First-principles data

## β-silicon nitride (P63/m), N monovacancy complexed with Si-site Ti, charge -3, spin 1, on the N site with 3 Si at a mean 1.74 Å, about Cs symmetry
r2SCAN on HSE06 geometries results
remark: the ground state is unsure
spin population summed over all N atoms: 0.35 electrons
spin population summed over all Si atoms: 0.42 electrons
spin population summed over all Ti atoms: 1.23 electrons